Calculated properties

* Ge5 Nb2 Si1 Ta1 (C2, No. 5), (001) plane strained biaxially by +1.2%: r2SCAN meta-GGA volume 16.2 A^3/atom